DFT results

RhV2S6 [C2/m, no. 12]
functional: r²SCAN+rVV10
interband ε_2 at 3 eV: 12
interband ε_2 at 5 eV: 8.6

Au4Zn5 [I4/mmm, no. 139]
functional: r²SCAN
density of states at the Fermi level with spin-orbit coupling: 0.24 per eV per atom